Calculated properties

crystal & space group & case & theory & remark & formation energy E_f [eV] \\
\hline
Ga6AlN7 & Cm & neutral Ga vacancy (site 3 of 6), 28-atom cell, from the pure elements & WC & doubtful: it includes the strain energy of another functional's geometry & 7.7 \\